First-principles data

Q: What does r2SCAN give for ZrO(C₄O₄) in P4/m (remark: without LO-TO splitting)?
A: The highest phonon wavenumber at q = 0 (without LO–TO splitting) is 1872 cm^-1.

Task: estimate the r²SCAN+rVV10 result for Pb₂ZrSn₄F₁₆ in C2/c (remark: without LO-TO splitting).
Answer: highest phonon wavenumber at q = 0 (without LO–TO splitting) 590 cm^-1

Task: estimate the r2SCAN result for Ba₂AcN₂I in Pc (remark: without LO-TO splitting).
Answer: highest phonon wavenumber at q = 0 (without LO–TO splitting) 430 cm^-1

Task: estimate the r²SCAN+rVV10 result for RbBiCl₂F₂ in Cmcm (remark: without LO-TO splitting).
Answer: highest phonon wavenumber at q = 0 (without LO–TO splitting) 430 cm^-1

Q: What does r²SCAN+rVV10 give for antifluorite magnesium germanide (remark: without LO-TO splitting)?
A: The highest phonon wavenumber at q = 0 (without LO–TO splitting) is 265 cm^-1.

Task: estimate the r2SCAN result for PbHfO3 in R3m (remark: without LO-TO splitting).
Answer: highest phonon wavenumber at q = 0 (without LO–TO splitting) 572 cm^-1

Q: What does r2SCAN give for ZrSn₂S₆ in P3̄m1 (remark: without LO-TO splitting)?
A: The highest phonon wavenumber at q = 0 (without LO–TO splitting) is 357 cm^-1.

Task: estimate the r2SCAN result for ScTaO₄ (scandium tantalate) in Pnc2 (remark: without LO-TO splitting).
Answer: highest phonon wavenumber at q = 0 (without LO–TO splitting) 856 cm^-1

Task: estimate the r²SCAN+rVV10 result for LaBi3S6 in P21/m (remark: without LO-TO splitting).
Answer: highest phonon wavenumber at q = 0 (without LO–TO splitting) 301 cm^-1

Q: What does r2SCAN give for NaCa₄(BO₃)₃ in Pm (remark: without LO-TO splitting)?
A: The highest phonon wavenumber at q = 0 (without LO–TO splitting) is 1363 cm^-1.

Q: What does r2SCAN give for MgSnP₂ in P4̄m2 (remark: without LO-TO splitting)?
A: The highest phonon wavenumber at q = 0 (without LO–TO splitting) is 358 cm^-1.

Q: What does r²SCAN+rVV10 give for RbSrCl₃ in R3̄ (remark: without LO-TO splitting)?
A: The highest phonon wavenumber at q = 0 (without LO–TO splitting) is 199 cm^-1.